DFT results

ScTa2N2 in R-3m, (01-18) surface by r²SCAN => surface energy 2.32 J/m²
N-Nb$_2$O$_5$ (001) surface in C2/m by r²SCAN => surface energy 0.59 J/m²
CsRbSn2O3 in R-3m, (10-17) surface by r²SCAN => surface energy 0.39 J/m²
La$_2$Ti$_3$O$_9$ (310) surface in I23 by r²SCAN => surface energy 0.93 J/m²
Sb$_2$TeSe$_3$ (100) surface in P1 by r2SCAN+rVV10 => surface energy 0.14 J/m²
BeNiAl$_3$BO$_8$ (110) surface in Pmc2$_1$ by r2SCAN+U => surface energy 1.97 J/m²
cubic antiperovskite PdCu$_3$N (310) surface by r²SCAN => surface energy 1.63 J/m²
BaPt$_5$ (20$\bar{2}$1) surface in P6/mmm by r²SCAN => surface energy 1.46 J/m²
spinel CdSc$_2$Se$_4$ (311) surface by r²SCAN => surface energy 0.61 J/m²
Ir$_4$SnSb$_3$ (10$\bar{1}$1) surface in R3 by r²SCAN => surface energy 0.70 J/m²
LiCu$_2$TaSe$_4$ (001) surface in P$\bar{4}$2m by r²SCAN => surface energy 0.26 J/m²
FeCo$_2$Pd$_3$ (109) surface in P4/mmm by r²SCAN => surface energy 1.96 J/m²
CuGa$_2$PN$_4$ (230) surface in Pmn2$_1$ by r²SCAN => surface energy 1.55 J/m²
Sc4Zr2Cu8Be12Zn3 in I4/mmm, (001) surface by LDA => surface energy 2.02 J/m²
Sc3AlO6 in Ia-3, (111) surface by r²SCAN => surface energy 1.09 J/m²
Ag$_2$HgGeS$_4$ (032) surface in Pc by r²SCAN (remark: perhaps lowered by a distortion) => surface energy 0.27 J/m²